First-principles data

Compound & System & Method & Remark & Stable charge from the valence band maximum to the conduction band minimum of Si0.5Ge0.5 [e] \\
\hline
Ge dangling bond (backed by two Si and one Ge) with Sb in place of the Ge near the interface of SiO2 on relaxed Si0.5Ge0.5(001) & 0.9 Å from interface 1 on the Si0.5Ge0.5 side & DFT-HSE06 & one site in one model; shallow levels aren't counted & 0.00 \\